Formula & Symmetry & System & Functional & Volume per atom [Å^3/atom] \\
\hline
nickel platinum telluride (NiPt$_3$Te$_4$) & Fmmm, no. 69 & +1% (001) biaxial strain & GGA-PBEsol & 26 \\
barium lutetium tungsten oxide (Ba$_2$LuWO$_6$) & P4/mmm, no. 123 & P4/mmm configuration, 67% heteroatomic pairs & GGA-PBEsol & 14 \\